Within GGA-PBEsol, MgPb4S5 (R-3m, #166) is found to have an elastic constant C33 of 96.38 GPa, an elastic constant C44 of 46.91 GPa, a Poisson's ratio (Hill average) of 0.285, a longitudinal speed of sound in a polycrystal of 3.874 km/s, a transverse speed of sound in a polycrystal of 2.126 km/s and an elastic Debye temperature of 244.4 K. Within GGA-PBEsol, C3Mo2Zr2 (R-3m, #166) is found to have an elastic constant C33 of 423.8 GPa, an elastic constant C44 of 110.5 GPa, a Poisson's ratio (Hill average) of 0.286, a longitudinal speed of sound in a polycrystal of 7.409 km/s, a transverse speed of sound in a polycrystal of 4.058 km/s and an elastic Debye temperature of 581.6 K. Within GFN1-xTB (tight binding), Ag2Cl4Zn (I-42m, #121) is found to have an elastic constant C33 of 20.82 GPa, an elastic constant C44 of 4.68 GPa, a Poisson's ratio (Hill average) of 0.408, a longitudinal speed of sound in a polycrystal of 2.441 km/s, a transverse speed of sound in a polycrystal of 0.961 km/s and an elastic Debye temperature of 105.9 K. CoGe2Hf (P4/nmm, #129) was studied in GGA-PBEsol, where its elastic constant C33 equals 200.9 GPa, its elastic constant C44 equals 103.2 GPa, its Poisson's ratio (Hill average) equals 0.256, its longitudinal speed of sound in a polycrystal equals 4.985 km/s, its transverse speed of sound in a polycrystal equals 2.854 km/s and its elastic Debye temperature equals 380.2 K. Within r²SCAN, BaAg2Sn3 (P6/mmm) is found to have an elastic constant C33 of 109.3 GPa, an elastic constant C44 of 10.81 GPa, a Poisson's ratio (Hill average) of 0.386, a longitudinal speed of sound in a polycrystal of 3.100 km/s, a transverse speed of sound in a polycrystal of 1.334 km/s and an elastic Debye temperature of 149.4 K. Within LDA, caesium tellurate (I-42m, #121) is found to have an elastic constant C33 of 15.52 GPa, an elastic constant C44 of 0.35 GPa, a Poisson's ratio (Hill average) of 0.466, a longitudinal speed of sound in a polycrystal of 2.317 km/s, a transverse speed of sound in a polycrystal of 0.582 km/s and an elastic Debye temperature of 63.03 K. I6K3Y (R-3, #148) was studied in GGA-PBEsol, where its elastic constant C33 equals 12.96 GPa, its elastic constant C44 equals 4.55 GPa, its highest zone-centre vibration of the computed cell equals 158.8 cm⁻¹, its Poisson's ratio (Hill average) equals 0.349, its longitudinal speed of sound in a polycrystal equals 2.120 km/s and its transverse speed of sound in a polycrystal equals 1.020 km/s. Hf2ZrNbN4 (P3m1) was studied in GGA-PBEsol, where its elastic constant C33 equals 555.8 GPa, its elastic constant C44 equals 134.2 GPa, its Poisson's ratio (Hill average) equals 0.260, its longitudinal speed of sound in a polycrystal equals 6.786 km/s, its transverse speed of sound in a polycrystal equals 3.866 km/s and its elastic Debye temperature equals 571.1 K. Within rVV10, Y4Sb2S3 (P-3m1) is found to have an elastic constant C33 of 50.07 GPa, an elastic constant C44 of 9.26 GPa, a Poisson's ratio (Hill average) of 0.318, a longitudinal speed of sound in a polycrystal of 3.638 km/s, a transverse speed of sound in a polycrystal of 1.879 km/s and an elastic Debye temperature of 206.7 K. Ge2Rh3Sc3Si (P-62m, #189) was studied in GGA-PBEsol, where its elastic constant C33 equals 223.7 GPa, its elastic constant C44 equals 96.92 GPa, its Poisson's ratio (Hill average) equals 0.275, its longitudinal speed of sound in a polycrystal equals 6.141 km/s, its transverse speed of sound in a polycrystal equals 3.421 km/s and its elastic Debye temperature equals 452.6 K. Within GGA-PBEsol, ScNiRhSi2 (I-4m2) is found to have an elastic constant C33 of 291.2 GPa, an elastic constant C44 of 78.75 GPa, a Poisson's ratio (Hill average) of 0.308, a longitudinal speed of sound in a polycrystal of 6.595 km/s, a transverse speed of sound in a polycrystal of 3.475 km/s and an elastic Debye temperature of 476.1 K. Nb4TaMo3 (P4/mmm) was studied in GGA-PBEsol, where its elastic constant C33 equals 367.4 GPa, its elastic constant C44 equals 62.13 GPa, its Poisson's ratio (Hill average) equals 0.344, its longitudinal speed of sound in a polycrystal equals 5.563 km/s, its transverse speed of sound in a polycrystal equals 2.713 km/s and its elastic Debye temperature equals 355.8 K.